At the PET-OMat-S (machine-learned potential) level, rhombohedral In₂Ga₂AlN₅ (R3m) (+2% uniaxial strain along [11-20]) shows a strain-induced change in total energy of 3.436 meV/atom and a σ (uniaxial, tension positive) of 4.927 GPa.